Crystal  Space group  Theory  Remark  ΔE‡(CO* dissociation, RPBE) [eV]  DFT-RPBE transition state energy for dissociative chemisorption of CO [eV]  DFT-RPBE energy of side-by-side CO dissociation products [eV]
(001)-oriented WSi surface  P4/nmm  RPBE  on (001), C next to Si and W, O to Si  0.62  0.16  -1.67